Calculated properties

ωB97X-D3(BJ) run on gaseous WHCl5, name: pentachlorohydridotungsten finished: W-H distance = 1.652 Å, shortest W-Cl distance (center to ligand) = 2.247 Å, longest W-Cl distance (center to ligand) = 2.291 Å, smallest Cl-W-Cl angle = 83 degrees, largest Cl-W-Cl angle = 145 degrees, smallest Cl-W-H angle = 71 degrees
PBE0-D3(BJ) run on gaseous WHBr4 finished: W-H distance (centre to ligand) = 1.671 Å, shortest W-Br distance (centre to ligand) = 2.372 Å, longest W-Br distance (centre to ligand) = 2.419 Å, intrinsic atomic orbital charge on the central W = 0.96 e, Bader charge on the central W = 1.86 e
ωB97X-D3(BJ) run on gas-phase silylation WH2Cp2 + SiH4 → WH(SiH3)Cp2 + H2 finished: W-H distance (reacting bond in the first reactant) = 1.70 Å, W-H Mayer bond order (reacting bond in the first reactant) = 0.90, Hirshfeld charge on the W in the first reactant = 0.17 e, H-Si distance (reacting bond in the second reactant) = 1.48 Å, H-Si Mayer bond order (reacting bond in the second reactant) = 0.96
ωB97X-D3(BJ) run on gaseous WHCl⁻, sextet, anion of: chlorohydridotungsten finished: W-H distance = 1.827 Å, W-Cl distance = 2.463 Å, Cl-W-H angle = 180 degrees